* gas-phase dissociation Zn(MeCp)2 → Zn(MeCp) + MeCp: r2SCAN-D4//ωB97X-D3(BJ) (remark: not checked against measurements) bond dissociation energy at 0 K 2.35 eV
* the gas-phase dissociation PbBr2 → PbBr + Br: ωB97M-V//ωB97X-D3(BJ) (remark: not checked against measurements) bond dissociation energy at 0 K 2.78 eV